Calculated properties

* (10-10) AlBaNaO6W surface (space group #186): r2SCAN (remark: may be polar) specific surface energy 1.3 J/m^2
* (11-20) tungstic oxide surface (space group #173): r2SCAN+rVV10 specific surface energy 0.6 J/m^2
* TaNb2 (space group I4/mmm), (110) surface: r2SCAN specific surface energy 2.3 J/m^2
* keutschite (AgAsCu2S4), (111) surface plane: r2SCAN (remark: may be polar) specific surface energy 0.4 J/m^2
* (011) Sb2Sn2Zn surface (space group #74): r2SCAN+rVV10 specific surface energy 0.7 J/m^2
* (001) MnNTa surface (space group #129): r2SCAN specific surface energy 1.1 J/m^2
* (110) B2Fe2IrMn surface (space group #109): r2SCAN specific surface energy 2.2 J/m^2
* (11-20) ordered Hf0.5Ti0.5Mn2 surface (space group #160): r2SCAN specific surface energy 2.0 J/m^2
* (10-11) ordered GeTe0.25Se0.75 surface (space group #160): r2SCAN+rVV10 specific surface energy 0.4 J/m^2
* NaPF6 (space group Fm-3m), (210) surface: r2SCAN specific surface energy 0.2 J/m^2
* (11-22) Fe5Mn surface (space group #186): r2SCAN specific surface energy 1.9 J/m^2
* (103) Ga5Ge7H41K12 surface (space group #6): r2SCAN specific surface energy 0.2 J/m^2